Computed values

When a Ge_{Zr}-Sc_{Zr} pair in monoclinic zirconium dioxide (P21/c) (charge 0, spin 1/2, about C1 symmetry, nucleus: Zr with 7 O at 2.08 to 2.22 Å, 3.17 Å from the atom with the most spin) is calculated with PBEsol on HSE06 geometries (remark: a lower, rearranged state exists; the isotropic part lacks core polarization), the axial hyperfine parameter b of ⁹¹Zr (defined by A∥ = a + 2b) is 0.23 MHz. We ran r2SCAN on HSE06 geometries on a La_{Zr}-V_{O} pair in zircon (ZrSiO4) (charge 0, spin 1/2, about Cs symmetry, nucleus: Zr with 7 O at 2.06 to 2.26 Å, 3.17 Å from the atom with the most spin) (remark: this charge is never the stable one; the isotropic part lacks core polarization; in a test radical the isotropic part was over 25% off the all-electron value) and found that its axial hyperfine parameter b of ⁹¹Zr (defined by A∥ = a + 2b) is -2.80 MHz.